Simulation summary

AgCuHfSe3 in Cmcm
functional: DFT-r2SCAN
a-axis electron effective mass: 0.29 m_0
effective mass of electrons along the crystallographic b axis: 0.50 m_0
conduction-band effective mass along c: 2.5 m_0

C16H11Cl3O5 in P-1
functional: r²SCAN+rVV10
electron effective mass along a direction 7° from [100]: 1.4 m_0
electron effective mass m_e* (8° off the b-axis): 3.0 m_0

C24H30N2O6 in P1
functional: r²SCAN+rVV10
a-axis electron effective mass: 2.7 m_0

CaCsFH2 in P4/mmm
functional: DFT-r2SCAN
conduction-band effective mass parallel to the ab plane: 0.48 m_0
conduction-band effective mass along c: 0.47 m_0

Ag3BiCl7 in Cm
functional: r²SCAN+rVV10
effective mass of electrons along the crystallographic b axis: 9.4 m_0
conduction-band effective mass at 25° from the normal to the (001) plane: 38 m_0

KLiMnSe2 in I-4m2
functional: DFT-r2SCAN
conduction-band effective mass parallel to the ab plane: 1.1 m_0
conduction-band effective mass along c: 4.1 m_0

CuO12P4Zn in C2/c
functional: DFT-r2SCAN
conduction-band effective mass along c: 14 m_0
effective mass of electrons along the crystallographic b axis: 30 m_0

Ac5O12Ta2 in C2/m
functional: DFT-r2SCAN
conduction-band effective mass along c: 7.5 m_0
effective mass of electrons along the crystallographic b axis: 12 m_0

Cs2P4SiZn3 in C222
functional: DFT-r2SCAN
conduction-band effective mass along c: 0.19 m_0
a-axis electron effective mass: 0.19 m_0
effective mass of electrons along the crystallographic b axis: 21 m_0

AgPdSbSe3 in P212121
functional: r²SCAN+rVV10
effective mass of electrons along the crystallographic b axis: 0.38 m_0
a-axis electron effective mass: 0.62 m_0
conduction-band effective mass along c: 0.64 m_0

Ca5In2P6 in Pbam
functional: DFT-r2SCAN
conduction-band effective mass along c: 0.27 m_0
effective mass of electrons along the crystallographic b axis: 0.38 m_0
a-axis electron effective mass: 1.4 m_0

C26H26BrN3O3 in P1
functional: r²SCAN+rVV10
electron effective mass m_e* (6° off the b-axis): 37 m_0